| formula | symmetry | system | theory | WF [eV] |
|---|---|---|---|---|
| LiY2Si2 | P4/mbm | (201) surface | r2SCAN meta-GGA | 3.69 |
| YMoB4 | Pbam | (211) surface | r2SCAN meta-GGA | 4.01 |